1. HfO<sub>2</sub>:(La,Ta) in the polar Pca2₁ phase, on 6.25% and 6.25% of cation sites respectively, σ = 0, one Hf<sub>28</sub>La<sub>2</sub>Ta<sub>2</sub>O<sub>64</sub> SQS supercell, coherent polarization reversal with polar/spacer layer exchange: r2SCAN+rVV10 (remark: not checked against measurements; another path to the same state is lower) barrier height for polarization switching 68.0 meV per formula unit